Computed values

Calculations on mobile holes (h⁺) in BaGe₂S₅ (No. 227) with HSE06 + spin-orbit coupling yield a 600 K Seebeck coefficient when doped to 1e+18 carriers per cubic centimeter of 691 uV/K, a 600 K Seebeck coefficient when doped to 1e+19 carriers per cubic centimeter of 493 uV/K, a 600 K Seebeck coefficient when doped to 1e+20 carriers per cubic centimeter of 296 uV/K and a 600 K Seebeck coefficient when doped to 1e+21 carriers per cubic centimeter of 114 uV/K.
Calculations on n-type conduction in SrGaSbO (No. 186) with HSE06 + spin-orbit coupling yield a 600 K Seebeck coefficient when doped to 1e+18 carriers per cubic centimeter of -622 uV/K, a 600 K Seebeck coefficient when doped to 1e+19 carriers per cubic centimeter of -424 uV/K, a 600 K Seebeck coefficient when doped to 1e+20 carriers per cubic centimeter of -234 uV/K and a 600 K Seebeck coefficient when doped to 1e+21 carriers per cubic centimeter of -83 uV/K.
With HSE06 + spin-orbit coupling, we obtain for mobile holes (h⁺) in Li₂O₂ (No. 189) a 600 K Seebeck coefficient when doped to 1e+18 carriers per cubic centimeter of 756 uV/K, a 600 K Seebeck coefficient when doped to 1e+19 carriers per cubic centimeter of 558 uV/K, a 600 K Seebeck coefficient when doped to 1e+20 carriers per cubic centimeter of 361 uV/K and a 600 K Seebeck coefficient when doped to 1e+21 carriers per cubic centimeter of 176 uV/K.
With HSE06 + spin-orbit coupling, we obtain for n-type conduction in AgBiP₂S₆ (No. 2) a 600 K Seebeck coefficient when doped to 1e+18 carriers per cubic centimeter of -519 uV/K, a 600 K Seebeck coefficient when doped to 1e+19 carriers per cubic centimeter of -323 uV/K, a 600 K Seebeck coefficient when doped to 1e+20 carriers per cubic centimeter of -147 uV/K and a 600 K Seebeck coefficient when doped to 1e+21 carriers per cubic centimeter of -33 uV/K.